Simulation summary

| Crystal | Space group | System | Functional | Remark | Result |
|---|---|---|---|---|---|
| an O vacancy in a stack of amorphous Ta2O5 between TiN(001) electrodes with 5.2 more O per nm² | - | 6.2 Å from the electrode's outer plane at interface 1, in the amorphous Ta2O5, at a site bonded to 3 Ta, 8.6×10¹³ per cm² | HSE06 | one site in one model; includes a wider rearrangement of the stack; a lone defect's would differ; not checked against measurements | E^f at E_F of the metal electrode, vs. O2 molecules 2.79 eV; scavenging energy to move this site's O into the electrode (negative if favourable), on an inner site of the electrode's N, which is pushed towards the interface or into it 3.02 eV; scavenging energy for moving this site's O into an existing N vacancy in the electrode (negative = favourable) -1.48 eV; O transfer energy from this site to the nearer interface (negative = favourable) 1.71 eV |
| Ta segregant at the Ti-terminated Ru(0001)/TiN(111) coincidence interface | - | one solute atom per 1.01 nm², matched at 16:13 surface cells, rotated by 13.9°, TiN strained by 0.3% and 0.3% | RPBE | the same calculation in r2SCAN missed its lab check; an idealized interface, with no sites tried inside the TiN; the conductor would break within itself first | effect of solute on work of separation, per solute atom, Rice-Wang (positive = cohesion-enhancing, negative = embrittling), Ru-side fracture surface carrying the solute -0.31 eV |
| Si(110) surface with all other surface sites capped by H | - | reaction SiH3Cl(g) → SiH2Cl* + H* (dissociative adsorption) at two bonded surface atoms (bare Si and bare Si), 1.25 nm² cell | HSE06-D3(BJ)//r2SCAN+rVV10 with a CCSD(T) cluster correction | not checked against measurements | reactant adsorption energy (negative if bound) -0.39 eV; reaction energy relative to the separated reactants -2.43 eV |
| CuAl | C2/m | vacancies created by randomly removing Al atoms, 12.0 per 100 lattice sites, or 24% of the Al sites | PBEsol | the lattice partly rebuilt itself on relaxing; a cell changed shape, which a film might not allow; not fully relaxed | root mean square deviation (RMSD) of atomic positions from the lattice sites 1.06 Å; largest principal strain against the perfect crystal at equal volume (in any cell, uncertain by up to 2 points) 10.3 % |
| silicon dangling bond with two Si neighbors and one O neighbor, near the interface between Si(001) and SiO2 | - | 1.2 Å into the Si from interface 1, total charge 0, reaction: Si• + HF → Si-F + H | r2SCAN+rVV10 | one path at one site in one model; the released atom ends up bonded, not free; not checked against measurements | E_IS relative to neutral DB + HF(g) -0.49 eV; energy change from the isolated neutral dangling bond and gaseous HF to the final state -1.53 eV; reaction energy referenced to isolated reactants, with the products fully separated -0.39 eV |
| gas-phase electron-impact dissociative ionization e + NClBr2 → NClBr⁺ + Br + 2e | - | - | PBE0-D3(BJ)//ωB97X-D3(BJ) | not checked against measurements | thermochemical threshold at 0 K 10.86 eV |
| NH3 oxidative addition at Rh(Me-amd)(CO)2 forming RhH(Me-amd)(NH2)(CO)2 in the gas phase | - | Me-amd: N,N'-dimethylacetamidinate | ωB97X-D3(BJ) | a species has a lower, rearranged form | entropy change of the reaction at 298 K and 1 bar -158.8 J/(mol K); change in zero-point energy on reaction 2.0 kJ mol⁻¹ |
| gaseous Nb(OH)2⁺ | - | triplet, cation of: dihydroxoniobium | r2SCAN-D4//ωB97X-D3(BJ) | the singlet is spin-contaminated, so the true gap is probably about twice this | E(singlet) − E(triplet) 0.07 eV |
| HCl on GaN(10-10) with every top Ga capped by one NH2 and every top N capped by one H | - | coverage 1.01 per nm², intact | r2SCAN+rVV10 | not checked against measurements; at best metastable, as a reacted form is lower in r2SCAN+rVV10 | E_slab+ads − E_slab − E_ads,free -0.21 eV |
| tetragonal (P42/nmc) ZrO2 with Ca on 3.12% of the cation sites and Ta on 6.25% of the cation sites | - | stress-free, one quasi-random Zr29Ta2CaO64 cell | HSE06 | not checked against measurements | pseudocubic short-axis length 5.079 Å; second-longest pseudocubic lattice parameter 5.085 Å; longest pseudocubic lattice parameter 5.212 Å |
| 3-layer-thick MoS2 nanosheet in AbA/BcB/CaC registry | - | sites lettered from the bottom, anions in capitals, doped by two symmetric gates, carriers at 300 K, atoms held fixed, steps are vacuum above minus below, each extrapolated to the plane midway between the outermost atoms | rev-vdW-DF2 with spin-orbit coupling | the same calculation in r2SCAN+rVV10 missed its lab check | electrostatic potential jump at a sheet electron density of 3×10¹³ cm⁻² -35.4 mV |
| dissociation step Mo(OH)Cl2(ad) → MoCl2(ad) + OH(ad) on β-Mo2N(001) with mixed Mo/N termination | - | - | harmonic transition-state theory on r2SCAN+rVV10//rev-vdW-DF2 | the same calculation in rev-vdW-DF2 missed its lab check on barriers | log10 of the forward rate constant in s⁻¹ at 200 °C 6.4; log10 of the forward rate constant in s⁻¹ at 300 °C 7.6; log10 of the forward rate constant in s⁻¹ at 400 °C 8.4; log10 of the reverse rate constant in s⁻¹ at 300 °C, per site at unit coverages 10.0 |
| IrAl | Pm-3m | free-standing 1.95 nm thick (100) film, 13 atomic layers, both faces Al-terminated, 300 K, current along [010] | r²SCAN | not checked against measurements; the relaxation wasn't fully converged; magnetic here, unlike the bulk, perhaps spuriously | ballistic-limit G/W (chemical potential shift Δμ = -0.2 eV) 7.97 G₀/nm; ballistic-limit G/W (chemical potential shift Δμ = -0.1 eV) 8.05 G₀/nm; ballistic-limit G/W (chemical potential shift Δμ = +0.1 eV) 9.91 G₀/nm; ballistic-limit G/W (chemical potential shift Δμ = +0.2 eV) 11.8 G₀/nm |
| a-Si2N2O with mixed termination (1.7 NH2 + 3.4 OH + 3.4 NH per nm²) | - | reaction N-H* + HfCp(NMe2)3 → N-Hf(C5H5)(NMe2)2* + HNMe2 (HfCp(NMe2)3 = (cyclopentadienyl)tris(dimethylamido)hafnium), 1.18 nm² cell, gas at 10 Pa | transition-state theory on ωB97M-V//r2SCAN+rVV10 | r2SCAN+rVV10 missed its lab check on sticking probabilities; a lower path may exist; its edge-sharing tetrahedra may be unusually reactive; one patch of a glass that a learned potential made; the slab has a lower form; with estimated vibrations | log k (base 10, k in s⁻¹) for the surface reaction from the adsorbed state at 250 °C 7.1 |
| tantalum nitride | P-6m2 | WC-type structure, under a constant hydrostatic pressure of 4 GPa, in tension along [2-1-10], other stresses relaxed, stress and strain counted from the hydrostatic state | PBEsol | - | true stress at 15% elongation 58.3 GPa; true stress at 17.5% elongation 62.7 GPa; true stress at 20% elongation 65.5 GPa; true stress at 22.5% elongation 66.6 GPa; true stress at 25% elongation 66.5 GPa; true stress at 26.2% elongation 66.3 GPa |
| reaction InH2(OH)(g) → InH(OH)(g) + H(g) | - | - | B2GP-PLYP-D3(BJ)//ωB97X-D3(BJ) | not checked against measurements | BDE at 0 K 2.84 eV |
| OH/NH-covered β-Si3N4(0001), with 6.0 OH nm⁻² and 6.0 NH nm⁻² | - | reaction Ru(chd)(CO)3 → Ru(chd)(CO)2* + CO (Ru(chd)(CO)3 = tricarbonyl(1,3-cyclohexadiene)ruthenium), 1.50 nm² cell | r2SCAN+rVV10 | this method missed its lab check on barriers; the slab has a lower form | activation barrier from the adsorbed state 1.54 eV; transition-state level, with the zero of energy at the separated reactants 0.85 eV |
| polar Pca2₁ phase of ZrO2 with 6.25 cat.% Sc and compensating vacancies on 1.56% of O sites | - | (111) film at 0% biaxial strain, one quasi-random Zr30Sc2O63 cell, uniform polarization reversal through the tetragonal structure | PBEsol | the same calculation in r2SCAN+rVV10 missed its lab check; real films switch at far lower fields | intrinsic switching field from the maximum slope of the energy path, forward 8.6 MV/cm; ideal coercive field from the steepest point of the switching energy profile, backward 7.8 MV/cm |
| indium gallium zinc oxide | R3m | aluminum on the gallium site, ordered model, neutral | HSE06 | - | radial distance R of the 3 nearest O atoms from Al 1.85 Å; Al–O bond-stretching stiffness for each of the 3 O atoms closest to Al 6.7 eV/Å²; Al–O distance (4th to 5th nearest O atoms) 1.91 Å; k_stretch(Al–O) for the 4th–5th nearest O 3.6 eV/Å² |
| hafnon (hafnium silicate) | - | silicon vacancy, charge +1, spin 3/2, about Cs symmetry, nucleus: Si with 5 O at 1.65 to 1.78 Å, part of the defect, 3.28 Å from the atom with the most spin | PBEsol on HSE06 geometries | this charge is never the stable one; a lower, rearranged state exists; the state is in doubt; the ground state is unsure; the isotropic part lacks core polarization | ²⁹Si a_iso 8.41 MHz; anisotropic part b of the silicon-29 hyperfine interaction (where A∥ = a + 2b) -0.22 MHz |
| fluorinated m-HfO2(-111) at a coverage of 18.3 F atoms nm⁻² | - | Hf atom (in HfI3; bonded to 3 I, and to 3 F of the surface) of reacted HfI4 (split into HfI3 (on F) and I (on Hf)), coverage 0.76 per nm² | HSE06 ΔSCF on r2SCAN+rVV10 geometries | its lab check passed, but had no case like this; the surface is metastable, as it has a lower form; other products may be lower; less sure for a transition metal in a compound | Hf 4f7/2 core-level shift with respect to the substrate line -0.73 eV |
| otherwise H-covered 4H-SiC(000-1) with bilayer steps | - | reaction H2O(g) → OH* + H* (dissociative adsorption; OH goes to the Si atom and H to the C atom) at an atom of a step's edge and the lower terrace's nearest (bare Si and bare C), 2.62 nm² cell | r2SCAN+rVV10 | - | interatomic distance of the newly created O-Si bond in the reaction product 1.66 Å; interatomic distance of the newly created H-C bond in the reaction product 1.10 Å |
| initially bare Al(110), after adsorbing 8.9 S per nm² | - | reaction H2S(g) → S(surface) + H2(g), 0.90 nm² cell | RPBE//r2SCAN+rVV10 | r2SCAN+rVV10 missed its lab check; a rebuilt layer, which a real surface needn't reach | cumulative average reaction energy up to this coverage, starting from zero -1.37 eV |
| amorphous In-Zn-O with In:Zn = 1:3 | - | Zn atom (bonded to 5 O; to 4 O without the defect; 2.43 Å from the defect) at interstitial H (charge -1; as a hydroxyl; nearest metals Zn at 2.2 Å, Zn at 2.3 Å, Zn at 2.4 Å, Zn at 2.6 Å and In at 2.8 Å) | r²SCAN | such values missed their lab check; a learned potential made the glass; it may ionize in a larger cell; metals trap two of the electrons, and in HSE06 such forms are almost never as stable as charge +1 | QCC C_Q for Zn-67 14.7 MHz; electric field gradient asymmetry parameter 0.27 |